Calculated properties

Compound, Symmetry, Method, Phonon-limited resistivity at 300 K along the most conductive direction (r2SCAN) [micro-ohm cm], Resistivity anisotropy ρ_max/ρ_min (r2SCAN), "Electrical resistivity due to phonon scattering at 77 K, calculated with Ziman's formula and the r2SCAN functional [micro-ohm cm]", "Phonon-limited temperature coefficient of resistivity α (r2SCAN, 300 K) [% per K]", "Electron transport lifetime τtr at 300 K (Drude model, r2SCAN) [fs]", r2SCAN plasma frequency [eV]
cubic intermetallic LiRhIn2, #225, r2SCAN, 8.74, 1, 1.69, 0.352, 11.0, 7.15